DFT-PBEsol run on ScCuAlIn (Pmmm) finished: DOS within ~0.4 eV of E_F = 0.537 states/eV per atom
PBEsol+DMFT run on VCoPt2 (P4/mmm), iron dopant on a cobalt site (Fe_Co), substitution level 1/8 finished: largest paramagnetic-state d-shell local moment at long times = 1.082 μB, largest equal-time local magnetic moment of any d shell = 2.095 μB
hybrid DFT (HSE06) run on In6PAs5 (R3), neutral As vacancy (site 1 of 3), 24-atom cell, from the pure elements (remark: doubtful: it includes the strain energy of another functional's geometry) finished: formation energy = 3.04 eV
MS0 run on Ti3Fe2Al (P4/mmm) finished: DOS within ~0.2 eV of E_F = 0.470 states/eV per atom
DFT (r2SCAN) run on HgTe (P3221) finished: calculated largest spacing between adjacent energy levels near the Fermi level = 0.954 eV, calculated energy gap between occupied and unoccupied states = 0.954 eV [observed: HgTe (phase not stated): band gap = 0.0 eV (zero-gap material)]
DFT-PBEsol run on (010)-oriented SrCrMn2F8 surface (Cmmm), 11.1 Å thick film (remark: not the ground state) finished: magnetization M = 1.17 μB/atom
DFT (r2SCAN) run on Ba2LaRuO6 (R-3), Ge substituting for Ru, 1 in 4 (remark: not the ground state) finished: calculated largest spacing between adjacent energy levels near the Fermi level = 0.850 eV, calculated energy gap between occupied and unoccupied states = 0.000 eV
HSEsol run on Pd8Al7Ga (I4/mmm), dopants on nearby sites finished: DOS within ~0.4 eV of E_F = 0.283 states/eV per atom
r²SCAN+rVV10 run on ScGeSbTe4 (Cm) finished: electron effective mass = 0.32 m0
TM run on (100)-oriented cristobalite-type germanium dioxide surface (P41212), 5.0 Å thick film finished: IP = 8.28 eV
DFT (r2SCAN) run on Zr4Si4Te2SeS (I4mm) finished: θ_D from elastic constants = 362.0 K
hybrid DFT (HSE06) run on RaF2 (Fm-3m), (110) surface, 11.2 Å film finished: IP = 7.49 eV